Computed values

AlSiCN in P3m1 by HSE06 → volume 11 Å³/atom
RbTlRe₂O₈ in I-4 by r2SCAN+rVV10 → volume 18 Å³/atom
CrAu3 in Pm-3m by PBE → volume 17 Å³/atom
Fe₂MnAl in Fm-3m by r2SCAN → volume 12 Å³/atom